{"compound": "orthorhombic HgSiS₃", "space_group": "Pnma, orthorhombic", "method": "DFT (r2SCAN)", "crystal density [g/cm^3]": 4.35, "E_hull (compound itself excluded from the hull) [meV per atom]": 31, "cohesive energy Ec [eV per atom]": 3.32}
{"compound": "monoclinic BaCu₃PaSe₅", "space_group": "C2/m, monoclinic", "method": "DFT (r2SCAN)", "crystal density [g/cm^3]": 6.34, "E_hull (compound itself excluded from the hull) [meV per atom]": -17, "cohesive energy Ec [eV per atom]": 4.41}
{"compound": "hexagonal Mg₂W₃O₈", "space_group": "P6₃mc, hexagonal", "method": "DFT (r2SCAN)", "crystal density [g/cm^3]": 8.42, "E_hull (compound itself excluded from the hull) [meV per atom]": 25, "cohesive energy Ec [eV per atom]": 6.28}
{"compound": "ilmenite-type NiMnO₃", "method": "r2SCAN+rVV10", "crystal density [g/cm^3]": 5.82, "E_hull (compound itself excluded from the hull) [meV per atom]": -58, "cohesive energy Ec [eV per atom]": 5.17}
{"compound": "orthorhombic Ag₂GeSeS₂", "space_group": "Cmc2₁, orthorhombic", "method": "DFT (r2SCAN)", "crystal density [g/cm^3]": 5.07, "E_hull (compound itself excluded from the hull) [meV per atom]": 7, "cohesive energy Ec [eV per atom]": 3.28}
{"compound": "orthorhombic Th₃As₅S", "space_group": "Pmmn, orthorhombic", "method": "DFT (r2SCAN)", "crystal density [g/cm^3]": 8.49, "E_hull (compound itself excluded from the hull) [meV per atom]": 108, "cohesive energy Ec [eV per atom]": 5.23, "electronic density of states at the Fermi level N(EF) [per eV per atom]": 0.29}
{"compound": "tetragonal NaTa₆C₆", "space_group": "I4/mmm, tetragonal", "method": "DFT (r2SCAN)", "crystal density [g/cm^3]": 12.11, "E_hull (compound itself excluded from the hull) [meV per atom]": 84, "cohesive energy Ec [eV per atom]": 7.82, "electronic density of states at the Fermi level N(EF) [per eV per atom]": 0.30}
{"compound": "BaSc2RuGe", "space_group": "P4/nmm", "method": "DFT (r2SCAN)", "crystal density [g/cm^3]": 5.51, "cohesive energy Ec [eV per atom]": 4.79, "electronic density of states at the Fermi level N(EF) [per eV per atom]": 0.061}
{"compound": "orthorhombic SnAs₂O₅", "space_group": "Pbcn, orthorhombic", "method": "DFT (r2SCAN)", "crystal density [g/cm^3]": 5.22, "E_hull (compound itself excluded from the hull) [meV per atom]": 84, "cohesive energy Ec [eV per atom]": 4.31}
{"compound": "rhombohedral TaNbSnC", "space_group": "R3̄m, rhombohedral", "method": "DFT (r2SCAN)", "crystal density [g/cm^3]": 10.53, "E_hull (compound itself excluded from the hull) [meV per atom]": 85, "cohesive energy Ec [eV per atom]": 6.74, "electronic density of states at the Fermi level N(EF) [per eV per atom]": 0.30}
{"compound": "monoclinic Li₂Ni₂₃O₂₄", "space_group": "P2/m, monoclinic", "method": "r2SCANh", "crystal density [g/cm^3]": 6.63, "E_hull (compound itself excluded from the hull) [meV per atom]": 32}
{"compound": "rhombohedral Ba₄Se₃", "space_group": "R3̄m, rhombohedral", "method": "r2SCAN+rVV10", "crystal density [g/cm^3]": 4.50, "E_hull (compound itself excluded from the hull) [meV per atom]": 38, "cohesive energy Ec [eV per atom]": 4.44, "electronic density of states at the Fermi level N(EF) [per eV per atom]": 0.40}
{"compound": "Ti3WGe4Sb4", "space_group": "P4mm", "method": "DFT (r2SCAN)", "crystal density [g/cm^3]": 8.25, "E_hull (compound itself excluded from the hull) [meV per atom]": 41, "cohesive energy Ec [eV per atom]": 4.28, "electronic density of states at the Fermi level N(EF) [per eV per atom]": 0.35}
{"compound": "orthorhombic MgSiSeS₂", "space_group": "Cmc2₁, orthorhombic", "method": "rev-vdW-DF2", "crystal density [g/cm^3]": 2.99, "E_hull (compound itself excluded from the hull) [meV per atom]": 24}
{"compound": "orthorhombic MoGaAl", "space_group": "Fdd2, orthorhombic", "method": "hybrid DFT (HSE06)", "crystal density [g/cm^3]": 7.09, "E_hull (compound itself excluded from the hull) [meV per atom]": 129}
{"compound": "tetragonal Ca₈Sb₅O₂I", "space_group": "I422, tetragonal", "method": "DFT (r2SCAN)", "crystal density [g/cm^3]": 3.87, "E_hull (compound itself excluded from the hull) [meV per atom]": 148, "cohesive energy Ec [eV per atom]": 3.86}